Calculated properties

1. gaseous InCl2Br⁺, doublet, cation of: bromodichloroindium: ωB97X-D3(BJ) In Hirshfeld charge 0.83 e, minimum Hirshfeld atomic charge q(Cl) -0.05 e, most positive chlorine Hirshfeld atomic charge 0.01 e, Br Hirshfeld charge 0.21 e, Hirshfeld ρs(In) 0.01, lowest Hirshfeld spin population on a single Cl atom 0.00
2. gaseous InCl2(OEt)⁺, doublet, cation of: dichloro(ethoxo)indium: ωB97X-D3(BJ) (remark: the ion is at best metastable) In Hirshfeld charge 0.82 e, Hirshfeld charge per Cl atom -0.10 e, Hirshfeld partial charge of the ethoxo group 0.38 e, Hirshfeld ρs(In) 0.01, Hirshfeld spin population on each Cl atom 0.00, Hirshfeld spin population ρs(OEt) 0.98
3. gaseous In(CF3)⁻, doublet, anion of: (trifluoromethyl)indium: ωB97X-D3(BJ) In Hirshfeld charge -0.43 e, net Hirshfeld charge on the CF3 ligand -0.57 e, Hirshfeld ρs(In) 0.92, spin population on CF₃ (Hirshfeld) 0.07
4. gaseous In(O2CH)⁺, doublet, cation of: (formato)indium: ωB97X-D3(BJ) In Hirshfeld charge 1.04 e, Hirshfeld charge on the formato ligand -0.04 e, Hirshfeld ρs(In) 0.71, Hirshfeld spin population on the formato ligand 0.29
5. gaseous InH3(PMe3)⁺, doublet, in loosely held pieces, cation of: trihydrido(trimethylphosphine)indium: ωB97X-D3(BJ) In Hirshfeld charge 0.44 e, Hirshfeld ρs(In) 0.71
6. gaseous InMe(OAc), name: (acetato)(methyl)indium: ωB97X-D3(BJ) In Hirshfeld charge 0.48 e, charge on the methyl ligand from Hirshfeld population analysis -0.14 e, Hirshfeld charge on the acetato ligand -0.35 e, Hirshfeld ρs(In) 0.69, net Hirshfeld spin population (α − β) on Me 0.23, Hirshfeld spin population on the acetato ligand 0.08
7. gaseous InMe3(CO)⁻, doublet, anion of: carbonyltrimethylindium: ωB97X-D3(BJ) In Hirshfeld charge 0.44 e, Hirshfeld partial charge on each Me ligand -0.33 e, q_Hirshfeld(CO) -0.46 e, Hirshfeld ρs(In) 0.15, Hirshfeld ρs per Me ligand 0.01, Hirshfeld Nα − Nβ for the carbonyl ligand 0.79
8. gaseous InF(OH), name: fluoro(hydroxo)indium: ωB97X-D3(BJ) In Hirshfeld charge 0.63 e, F Hirshfeld charge -0.37 e, Hirshfeld charge on the OH ligand -0.26 e, Hirshfeld ρs(In) 0.70, Hirshfeld ρs(F) 0.10, Hirshfeld Nα − Nβ for the hydroxo ligand 0.20
9. gaseous In(CH2SiMe3)Cl2, name: dichloro(trimethylsilylmethyl)indium: ωB97X-D3(BJ) In Hirshfeld charge 0.59 e, Hirshfeld charge on the trimethylsilylmethyl ligand -0.03 e, Hirshfeld charge per Cl atom -0.28 e
10. gaseous In(CF3)⁺, doublet, cation of: (trifluoromethyl)indium: ωB97X-D3(BJ) In Hirshfeld charge 0.83 e, net Hirshfeld charge on the CF3 ligand 0.17 e, Hirshfeld ρs(In) 0.19, spin population on CF₃ (Hirshfeld) 0.81
11. gaseous In(CH2Ph)Cl2⁺, doublet, cation of: (benzyl)dichloroindium: ωB97X-D3(BJ) In Hirshfeld charge 0.72 e, Hirshfeld charge on the benzyl ligand 0.60 e, Hirshfeld charge per Cl atom -0.16 e, Hirshfeld ρs(In) 0.09, Hirshfeld spin population on the benzyl ligand 0.85, Hirshfeld spin population on each Cl atom 0.03
12. gaseous InF2⁺, singlet, cation of: indium difluoride: ωB97X-D3(BJ) In Hirshfeld charge 1.39 e, Hirshfeld charge per F atom -0.20 e
13. gaseous InHI⁺, singlet, cation of: hydridoiodoindium: ωB97X-D3(BJ) In Hirshfeld charge 0.87 e, H Hirshfeld charge 0.00 e, I Hirshfeld charge 0.13 e
14. gaseous In(C5Me5)Me2⁺, doublet, cation of: dimethyl(pentamethylcyclopentadienyl)indium: ωB97X-D3(BJ) In Hirshfeld charge 0.65 e, Hirshfeld charge on the pentamethylcyclopentadienyl ligand 0.50 e, Hirshfeld charge q of the least positively charged methyl ligand -0.08 e, Hirshfeld charge per methyl ligand (most positive value) -0.07 e, Hirshfeld ρs(In) 0.03, Hirshfeld spin population on the pentamethylcyclopentadienyl ligand 0.93
15. gaseous InCp⁻, doublet, rearranged, anion of: (cyclopentadienyl)indium: ωB97X-D3(BJ) (remark: more diffuse functions might bind the anion more; the ion is at best metastable) In Hirshfeld charge -0.31 e, Hirshfeld ρs(In) 0.86
16. gaseous InBr2I⁺, doublet, cation of: dibromoiodoindium: ωB97X-D3(BJ) In Hirshfeld charge 0.68 e, minimum Hirshfeld atomic charge q(Br) -0.01 e, most positive bromine Hirshfeld atomic charge 0.04 e, I Hirshfeld charge 0.29 e, Hirshfeld ρs(In) 0.01, lowest Hirshfeld spin population on a single Br atom 0.00
17. gaseous InMe(NCO)⁻, singlet, anion of: (isocyanato)(methyl)indium: ωB97X-D3(BJ) In Hirshfeld charge 0.03 e, charge on the methyl ligand from Hirshfeld population analysis -0.39 e, Hirshfeld charge on the isocyanato ligand -0.64 e
18. gaseous InEt3⁻, doublet, anion of: triethylindium: ωB97X-D3(BJ) In Hirshfeld charge 0.12 e, Hirshfeld charge per ethyl ligand -0.38 e, Hirshfeld ρs(In) 0.73, Hirshfeld spin population on each ethyl ligand 0.09
19. gaseous InH2Et⁺, doublet, cation of: ethyldihydridoindium: ωB97X-D3(BJ) In Hirshfeld charge 0.79 e, Hirshfeld charge on each terminal H atom bonded to the central In -0.05 e, net Hirshfeld charge on the Et ligand 0.30 e, Hirshfeld ρs(In) 0.18, Hirshfeld Nα − Nβ for each terminal H on the central In 0.03, Hirshfeld ρ_spin(C₂H₅) 0.77
20. gaseous InMe2(CH2tBu)⁺, doublet, cation of: dimethyl(neopentyl)indium: ωB97X-D3(BJ) In Hirshfeld charge 0.73 e, Hirshfeld partial charge on each Me ligand -0.04 e, Hirshfeld charge on the neopentyl ligand 0.35 e, Hirshfeld ρs(In) 0.14, Hirshfeld ρs per Me ligand 0.05, Hirshfeld spin population on the neopentyl ligand 0.77
21. gaseous InCl(OiPr)⁻, singlet, anion of: chloro(isopropoxo)indium: ωB97X-D3(BJ) In Hirshfeld charge 0.04 e, Cl Hirshfeld charge -0.50 e, OiPr Hirshfeld charge -0.54 e
22. gaseous InH(OH2)⁺, doublet, cation of: aquahydridoindium: ωB97X-D3(BJ) In Hirshfeld charge 0.76 e, partial charge (Hirshfeld) of the lone H on central In -0.02 e, Hirshfeld charge on the aqua ligand 0.26 e, Hirshfeld ρs(In) 0.69, Hirshfeld spin population of the monatomic H ligand on the central In 0.28, Hirshfeld spin population on the aqua ligand 0.03
23. gaseous InCl2(OH)⁺, doublet, cation of: dichloro(hydroxo)indium: ωB97X-D3(BJ) In Hirshfeld charge 0.88 e, Hirshfeld charge per Cl atom -0.07 e, Hirshfeld charge on the OH ligand 0.25 e, Hirshfeld ρs(In) 0.01, Hirshfeld spin population on each Cl atom 0.01, Hirshfeld Nα − Nβ for the hydroxo ligand 0.97
24. gaseous In(dmp), name: (3-dimethylaminopropyl)indium: ωB97X-D3(BJ) In Hirshfeld charge 0.11 e, Hirshfeld charge on the 3-dimethylaminopropyl ligand -0.11 e